DFT results

At the rev-vdW-DF2 level, the band of the Ru-C stretch of CH bonded to two C and Ru (mixed with the skeletal bend at CH bonded to two C and Ru; one mode per cell) at the reacting site after the step Ru(chd)(CO)3 → Ru(chd)(CO)2* + CO (chd = 1,3-cyclohexadiene) on alpha-cristobalite SiO2 (101) surface carrying 4.9 × 10¹⁴ single silanols/cm² (in-plane cell area of 1.6 nm²) (remark: not checked against measurements; the product may have lower forms; less sure, as it couples to atoms that were held) shows an IR intensity per cell with the field normal to the surface of 4.0 km/mol. At the PBEsol level, the band of the Si-B stretch of BH2 bonded to two Si (the lower in wavenumber of 2 such; one mode per cell) at the reacting site after the step BH3(g) + H* → BH2* + H2(g) (at a surface Si atom) on H:Si(001)-2×1 (in-plane cell area of 2.4 nm²) (remark: not checked against measurements; other bonds also changed, which the equation doesn't show; the product may have lower forms) shows an IR intensity per cell with the field normal to the surface of 1.3 km/mol. At the r2SCAN+rVV10 level, the band of the symmetric N-H stretch of NH2 bonded to Si (one mode per cell) at the reacting site after the step Ru(dmbd)(CO)3 → Ru(dmbd)(CO)2* + CO (dmbd = 2,3-dimethylbutadiene) on β-Si3N4(0001) with 6.0 NH2 and 6.0 NH per nm² (1.5 nm² cell) (remark: not checked against measurements; the product may have lower forms) shows an IR intensity per cell with the field normal to the surface of 0.6 km/mol. According to rev-vdW-DF2, the band of the O-H stretch of OH bonded to Ga and Mo (one mode per cell) at the reacting site before the step O-MoO2Cl* + H2O → O-MoO2(OH)* + HCl (earlier: MoO2Cl2 binds at O-H and loses Cl as HCl) on amorphous InGaZnO4 with 6.9 OH per nm² (1.2 nm² cell) (remark: not checked against measurements; one small patch, and a learned potential made the glass) has an IR intensity per cell with the field normal to the surface of 15 km/mol.